## shorted thin-film capacitor of wurtzite-structured Al0.67Sc0.33N(0001) with Ti-terminated TiN(111) as top and bottom electrodes, 8 cation planes thick, ordered alloy with zigzag chains of the rarer cation, rock-salt TiN strained to fit the film, single domain, with Mg in place of all the outermost cations at its top interface, polarized toward the top interface
r2SCAN+rVV10 results
remark: not checked against measurements
mean out-of-plane polar cation–anion displacement δ_z in the bulk crystal: 0.50 Å

## alpha-Al2O3 (space group R-3c), Pt on Al's site
DD-RSH-CAM results
remark: spin-orbit coupling matters here, and is left out; less sure for a partly filled d or f shell; an unsure finite-size correction; the host's gap may be too wide
(3−/5−) thermodynamic transition level above the valence band edge: 8.92 eV
(3−/5−) thermodynamic transition level below the conduction band edge: 1.07 eV

## HI* → H* + I* on CH2CHCH2-precovered Ru(0001) (2.9 CH2CHCH2/nm²), supercell area of 1.02 nm²
rev-vdW-DF2 results
remark: this method missed its lab check on clean surfaces' barriers; the clean surface's value is doubtful
E_TS(covered) − E_TS(clean), both relative to the gas phase: 0.18 eV

## galena (PbS) (space group Fm-3m), Zr on Pb's site
HSE06 hybrid DFT results
nearest-neighbour Zr–S distance, charge state +2: 2.59 Å
Zr off-site displacement, q = +2: 0.00 Å